- Ga<sub>2</sub>In (space group #139), +3% [100] uniaxial strain: HSE06 hybrid DFT calculated energy gap 0.00 eV